{"compound": "Mn₂AgAuCu₂Al₂", "space_group": "P-4m2", "method": "SOGGA", "remark": "doubtful: it includes the strain energy of another functional's geometry", "enthalpy of mixing ΔH_mix from the F-43m end members MnAuCuAl and MnAgCuAl [meV atom⁻¹]": 1.650}